First-principles data

Crystal & Space group & Theory & Remark & Result \\
\hline
Sr₂(NO₃)(OH)₃ & P6̄2m, #189 & r2SCAN with HSE06 band edges & only lower bounds & p-type doping limit above the VBM 2.43 eV \\
marcasite-type RuTe₂ & - & r2SCAN with HSE06 band edges & - & p-type doping limit above the VBM -0.94 eV; n-type pinning energy below the conduction band minimum -0.44 eV \\
Cu₂ZnGeSe₂S₂ & Pmn2₁, #31 & r2SCAN with HSE06 band edges & - & p-type doping limit above the VBM 0.12 eV; n-type pinning energy below the conduction band minimum 0.72 eV \\
In6Se7 & P21/m & r2SCAN+rVV10 with HSE06 band edges & - & p-type doping limit above the VBM -0.29 eV; n-type pinning energy below the conduction band minimum 0.27 eV \\
SrBi₂Nb₂O₉ & Cmc2₁, #36 & r2SCAN with HSE06 band edges & - & p-type doping limit above the VBM 1.75 eV; n-type pinning energy below the conduction band minimum 0.49 eV \\
antiperovskite K₃OI & - & r2SCAN+rVV10 with HSE06 band edges & only lower bounds & p-type doping limit above the VBM -0.38 eV; n-type pinning energy below the conduction band minimum -0.38 eV \\
Ag₂In₂TeSe₃ & C2, #5 & r2SCAN+rVV10 with HSE06 band edges & - & p-type doping limit above the VBM 0.14 eV; n-type pinning energy below the conduction band minimum -0.07 eV \\
trigonal Se & P3121 & r2SCAN+rVV10 with HSE06 band edges & - & p-type doping limit above the VBM -0.62 eV \\
BaZn(BO3)F & P-6 & r2SCAN with HSE06 band edges & only lower bounds & p-type doping limit above the VBM 1.84 eV; n-type pinning energy below the conduction band minimum 1.44 eV \\